Calculated properties

PbZrO2I2 (P4mm) was studied in DFT-PBE (remark: doubtful: it includes the strain energy of another functional's geometry), where its formation energy equals -1.8 eV per atom.
Ti (Fm-3m) was studied in SCAN, where its density of states within about 0.2 eV of the Fermi level equals 1.588 states/eV per atom and its mean Fermi velocity equals 3.484 10⁵ m/s.
GeSiO4 (F-43m) was studied in B3LYP, where its calculated band gap equals 6.4 eV.
Ga8TeSe7 (P3m1) was studied in r²SCAN+rVV10, where its electron effective mass equals 0.13 electron masses.
Ba2Sb2O5 (P21/c) was studied in DFT-PBE, where its calculated band gap equals 1.8 eV.
Within DFT-PBEsol, SnGe (Pmma) (at 6 GPa) is found to have a volume of 26 Å³ per atom.
Within DFT-PBE, TaN (Fm-3m) (on the lattice of ZrN) is found to have a mean distance to the nearest neighbour of 2.298 Å and a mean distance from the Ta site to its 6 nearest neighbours of 2.298 Å.
Pb2Ni2Te5 (P-3m1) was studied in DFT (LDA), where its density of states within about 0.2 eV of the Fermi level equals 0.603 states/eV per atom.
WMoS3Se (P3m1) (-3% uniaxial strain along [0001]) was studied in PBE+D3(BJ) (remark: doubtful), where its mean electronic relative permittivity equals 13.49 and its long-wavelength refractive index (mean over directions) equals 3.673.
HfSi4C5 (I-4) (on the lattice of GeSi4C5) was studied in HSE06@PBE, where its calculated smallest direct gap equals 2.789 eV.
Mg2SnGeO6 (R3) (+0.8% uniaxial strain along [1-100]) was studied in MACE-MPA-0 (machine-learned potential), where its volume equals 11 Å³ per atom.
Ca3Ga2N4 (C2/c) was studied in PET-MAD-S 1.6+D3(BJ) (machine-learned potential), where its volume equals 13 Å³ per atom.
Within DFT-PBEsol, Hf3Sn3N8 (R-3m) (remark: doubtful: the gap is so narrow that the bands may be crossed or inverted) is found to have a calculated band gap of 0.1 eV.
Al12As9SbP2 (Pm) was studied in DFT-PBEsol, where its calculated smallest direct gap equals 1.181 eV.
ScB7N8 (Amm2) was studied in rev-vdW-DF2, where its calculated smallest direct gap equals 1.835 eV.
Sr3ZrTi2O9 (P4/mmm) (+2% biaxial strain in the (110) plane) was studied in DFT-r2SCAN, where its volume equals 13 Å³ per atom.